amorphous Ga-Zn-O with Ga:Zn = 2:1, metal with a share of the trapped electrons at interstitial H (charge -1; with two electrons trapped on metals) by DFT (r2SCAN) (remark: such values missed their lab check; a learned potential made the glass; most sites include a lasting rearrangement of the glass; most sites are probably less stable than at charge +1) → size of the quadrupole coupling C_Q of ⁷¹Ga (mean over 7 sites where that is Ga) 27.3 MHz, size of the quadrupole coupling C_Q of ⁷¹Ga (lowest of 7 sites where that is Ga) 20.9 MHz, size of the quadrupole coupling C_Q of ⁷¹Ga (highest of 7 sites where that is Ga) 34.1 MHz, scatter (1σ) of the size of the quadrupole coupling C_Q of ⁷¹Ga (over 7 sites where that is Ga) 4.4 MHz
isolated Tc⁰–Sn⁰ atom pair, Φ = V/V_C, with V_C the bare-nucleus Coulomb repulsion, lowest electronic state found by scalar-relativistic r²SCAN (remark: not checked against measurements) → screening function (0.35 Å apart) 0.0954, screening function (0.4 Å apart) 0.0748, screening function (0.45 Å apart) 0.0604, screening function (0.5 Å apart) 0.0497, screening function (0.6 Å apart) 0.0342, screening function (0.7 Å apart) 0.0230